Computed values

- orthorhombic Sn2SrTe3 (Pmc21), bismuth atom occupying a tin lattice site (BiSn) (6-fold site), site fraction 1/8: r²SCAN (remark: doubtful: the moment doesn't fit the electron count, so bands are partly filled on this k-mesh) net spin magnetization integrated over the cell 0.889 μ_B, largest on-site spin moment 0.244 μ_B
- cubic AlMn4W (F-43m), rhenium atom occupying a manganese lattice site (ReMn), site fraction 1/16: PBEsol (remark: doubtful) net spin magnetization integrated over the cell 5.904 μ_B
- orthorhombic AgBr4H2Rb (I222), oxygen atom occupying a bromine lattice site (OBr), site fraction 1/16: TM net spin magnetization integrated over the cell 1 μ_B, largest on-site spin moment 0.319 μ_B
- tetragonal In3S4 (I41/amd), nickel atom occupying an indium lattice site (NiIn) (6-fold site), site fraction 1/12: HSE06 (remark: doubtful) net spin magnetization integrated over the cell 0.874 μ_B, largest on-site spin moment 0.920 μ_B
- rhombohedral Br6CaRb4 (R-3c), neutral rubidium vacancy (VRb) (6-fold site), periodic cell with 44 atoms: r²SCAN net spin magnetization integrated over the cell 0.998 μ_B, largest on-site spin moment 0.073 μ_B
- orthorhombic Cu2Rb2STe (Amm2), neutral copper-on-tellurium antisite defect (CuTe), periodic cell with 36 atoms: PBEsol net spin magnetization integrated over the cell 1 μ_B, largest on-site spin moment 0.101 μ_B
- 8H-ZnS (P63mc), Bi substituting for S (site 1 of 4), 1 in 32: r²SCAN (remark: doubtful: the moment doesn't fit the electron count, so bands are partly filled on this k-mesh) net spin magnetization integrated over the cell 0.778 μ_B, largest on-site spin moment 0.195 μ_B
- Li2MgSi (F-43m), neutral Mg vacancy, 64-atom cell: r²SCAN (remark: doubtful: the moment doesn't fit the electron count, so bands are partly filled on this k-mesh) net spin magnetization integrated over the cell 1.75 μ_B, largest on-site spin moment 0.084 μ_B
- Li3ScB2O6 (P21/c), As substituting for O (site 3 of 3), 1 in 24: MGGAC net spin magnetization integrated over the cell 0.995 μ_B, largest on-site spin moment 0.393 μ_B
- CaTiO3 (Imma), neutral O vacancy (4-fold site), 40-atom cell: r²SCAN (remark: doubtful: the moment doesn't fit the electron count, so bands are partly filled on this k-mesh) net spin magnetization integrated over the cell 1.703 μ_B, largest on-site spin moment 0.201 μ_B
- trigonal HfN2Zn (P3m1), carbon atom occupying a nitrogen lattice site (CN) (6-fold site), site fraction 1/18: LDA (remark: doubtful: the moment doesn't fit the electron count, so bands are partly filled on this k-mesh) net spin magnetization integrated over the cell 0.554 μ_B, largest on-site spin moment 0.126 μ_B
- monoclinic europium(II) thiosilicate (P21/m), lutetium atom occupying a europium lattice site (LuEu) (site 2 of 2), with 12.5% lutetium: HSE06 (remark: doubtful) net spin magnetization integrated over the cell 49 μ_B, largest on-site spin moment 6.720 μ_B
- monoclinic KNa2O3PS (Cm), neutral phosphorus vacancy (VP), periodic cell with 32 atoms: r²SCAN net spin magnetization integrated over the cell 1 μ_B, largest on-site spin moment 0.030 μ_B
- chalcopyrite magnesium silicon diphosphide (I-42d), rhenium atom occupying a magnesium lattice site (ReMg), with 6.25% rhenium: r2SCAN+D3(BJ)-ATM net spin magnetization integrated over the cell 1 μ_B, largest on-site spin moment 0.370 μ_B
- triclinic BaCuO7P2 (P-1), potassium atom occupying a barium lattice site (KBa), site fraction 1/4: r²SCAN net spin magnetization integrated over the cell 3 μ_B, largest on-site spin moment 0.620 μ_B
- Cs2CO3 (P21/c), P substituting for O (site 1 of 3), 1 in 12: LDA net spin magnetization integrated over the cell 1 μ_B, largest on-site spin moment 0.180 μ_B
- trigonal As3Ga4P (P3m1), neutral arsenic vacancy (VAs) (site 2 of 6), periodic cell with 48 atoms: r²SCAN (remark: doubtful) net spin magnetization integrated over the cell 0.996 μ_B, largest on-site spin moment 0.110 μ_B
- orthorhombic Mg2RaS3 (Immm), bismuth atom occupying a sulfur lattice site (BiS) (6-fold site), site fraction 1/27: HLE17 net spin magnetization integrated over the cell 0.998 μ_B, largest on-site spin moment 0.401 μ_B
- monoclinic B4Ba5F2O10 (C2/c), silicon atom occupying a boron lattice site (SiB) (site 2 of 2), site fraction 1/8: r2SCAN+D3(BJ)-ATM net spin magnetization integrated over the cell 1 μ_B, largest on-site spin moment 0.089 μ_B
- wadsleyite (dimagnesium silicate) (Imma), titanium atom occupying a magnesium lattice site (TiMg) (site 1 of 3), site fraction 1/8: r²SCAN net spin magnetization integrated over the cell 2 μ_B, largest on-site spin moment 1.389 μ_B
- monoclinic Li4O5Se (C2/c), vanadium atom occupying a selenium lattice site, site fraction 1/4: PBEsol net spin magnetization integrated over the cell 0.935 μ_B, largest on-site spin moment 0.132 μ_B
- orthorhombic Ga5InP6 (Pmm2), neutral phosphorus vacancy (VP) (site 1 of 4), periodic cell with 24 atoms: r²SCAN (remark: doubtful: the moment doesn't fit the electron count, so bands are partly filled on this k-mesh) net spin magnetization integrated over the cell 0.889 μ_B, largest on-site spin moment 0.099 μ_B
- hexagonal LiO (P63/mmc), As substituting for O, 25% As: mBEEF (remark: doubtful) net spin magnetization integrated over the cell 0.069 μ_B, largest on-site spin moment 0.030 μ_B
- zircon-type ScVO4 (I41/amd), Hf substituting for V, 1 in 8: r²SCAN net spin magnetization integrated over the cell 1 μ_B, largest on-site spin moment 0.131 μ_B
- triclinic Cl16Cs6Ir3Na3O2 (P-1), two solute atoms far from each other: LDA net spin magnetization integrated over the cell 2 μ_B, largest on-site spin moment 0.514 μ_B
- Cd3HgSe4 (Pm), Au substituting for Cd (site 1 of 3), 1 in 12: HSE06 (remark: doubtful) net spin magnetization integrated over the cell 1.002 μ_B
- triclinic As6GaIn6N (P1), neutral arsenic-on-indium antisite defect (AsIn) (site 3 of 6), periodic cell with 42 atoms: PBEsol (remark: doubtful) net spin magnetization integrated over the cell 0.220 μ_B, largest on-site spin moment 0.036 μ_B
- ε-indium(II) selenide, gold atom occupying a selenium lattice site (AuSe) (site 1 of 2), site fraction 1/16: optB88-vdW (remark: doubtful) net spin magnetization integrated over the cell 0.946 μ_B
- orthorhombic B2NbO6Rb (Pmn21), molybdenum atom occupying a niobium lattice site (MoNb), site fraction 1/4: PBEsol net spin magnetization integrated over the cell 0.999 μ_B
- monoclinic Al5As5In2P2 (Cm), neutral phosphorus vacancy (VP) (next to 4 Al), periodic cell with 42 atoms: SOGGA (remark: doubtful) net spin magnetization integrated over the cell 0.497 μ_B, largest on-site spin moment 0.035 μ_B
- Mo4S5Se2Te, antimony atom occupying a selenium lattice site (SbSe) (site 2 of 2) in a sheet, site fraction 1/8: HLE17 net spin magnetization integrated over the cell 1 μ_B, largest on-site spin moment 0.369 μ_B
- InGaSeTe (R3m), neutral In vacancy (next to 1 Ga and 3 Te), 32-atom cell: r2SCAN+D3(BJ) (remark: doubtful: the moment doesn't fit the electron count, so bands are partly filled on this k-mesh) net spin magnetization integrated over the cell 0.684 μ_B, largest on-site spin moment 0.133 μ_B